Simulation summary

formula & symmetry & system & theory & remark & result \\
\hline
In3Ga3PSb5 & #6 & +1.6% uniaxial strain along [001] & PET-MAD-S 1.6 (machine-learned potential) & - & strain energy per atom 1.981 meV per atom; σ_uniaxial (tensile > 0) 1.309 GPa \\
Pd5Ag2Sb & #139 & - & SCAN+rVV10 & doubtful: it includes the strain energy of another functional's geometry & E_f -0.25 eV atom⁻¹ \\